formula	symmetry	functional	remark	net moment [μB per atom]
bismuth titanium oxide Bi₂TiO₅	Cmc2₁	GGA-PBEsol	-	0.00
CdZn15Si8O32	P1	r2SCANh	-	0.00
K1 Na1 Nb1 O5 Pr1	P4/nmm	r²SCAN	4f moments left out	0.00
B6 Ca1 O18 Sn1 Sr6	R3̄	r²SCAN	-	0.00
In15 S8 Se16 V1	Cm	r2SCAN+rVV10	the magnetic order is undecided	0.05
MoRh6Sn	P4/mmm	r²SCAN	-	0.00
As2 Bi4 Se3	P3̄m1	HSE06+D3	-	0.00
ScHf4N5	R-3m	GGA-PBEsol	-	0.00
B2 Ba2 Cd1 O6	C2/m	r²SCAN	-	0.00
Co3Fe4(PO4)6	P-1	r2SCAN+U	-	0.00
PtAu intermetallic	P4/nmm	r²SCAN	-	0.00
Cl6 Pt1 Te2	P1̄	r2SCAN+rVV10	-	0.00
Ca16HfZr15O48	P-1	r2SCAN0	-	0.00
calcium europium oxide Ca₃EuO₄	P4/mmm	r2SCAN+rVV10	the magnetic order is undecided	0.88
YbSn	P4/mmm	r²SCAN	-	0.00
As1 Te2 Tl1	R3m	r2SCAN+rVV10	-	0.00
BaBe3O4	P-62c	r²SCAN	-	0.00
H1 S2 V1	P2₁/m	r²SCAN	the magnetic order is undecided	0.00
Ca₅Hg₃ intermetallic	I4/mcm	r2SCAN+rVV10	-	0.00
Ho2NiSb4	P-4m2	r2SCAN+rVV10	4f moments left out	0.00
ThTaN3	Pm-3m	r²SCAN	-	0.00
AgIr7N16	P1	r²SCAN	-	0.00
FeZr11Sn4O32	P1	r²SCAN	the magnetic order is undecided	0.08
titanium niobium nitride Ti₁₅NbN₁₆	Im3̄m	r²SCAN	-	0.00